{"formula": "zinc-blende InP", "case": "+2% biaxial strain in the (001) plane, other dimensions held", "xc": "GW (G0W0@PBE)", "calculated bandgap energy [eV]": 0.57, "measured": "unstrained InP (zinc blende, F-43m): band gap = 1.34 eV (300 K)"}
{"formula": "InAl2N3", "sg": "P3m1", "xc": "HSE", "calculated bandgap energy [eV]": 2.21}
{"formula": "CaCdCl4", "case": "ultrathin sheet, -1.5% uniaxial strain in its plane, at right angles to a shortest lattice vector", "xc": "revPBE+D3", "calculated bandgap energy [eV]": 4.16}
{"formula": "KBi2TaO6", "sg": "P4mm", "xc": "HSEsol", "calculated bandgap energy [eV]": 2.67}
{"formula": "HfMoSe4", "sg": "Cmmm", "xc": "r²SCAN", "calculated bandgap energy [eV]": 0.00}
{"formula": "Sr2HfZrO6", "sg": "P4/mbm", "xc": "GGA-PBEsol", "calculated bandgap energy [eV]": 3.79}
{"formula": "Na2PtH4", "sg": "I4/mmm", "case": "+3% biaxial strain in the (100) plane", "xc": "PBE0@PBE", "calculated bandgap energy [eV]": 3.93}
{"formula": "ScB4As5", "sg": "R3m", "xc": "GFN1-xTB (tight binding)", "remark": "doubtful: the gap is so narrow that the bands may be crossed or inverted", "calculated bandgap energy [eV]": 0.12}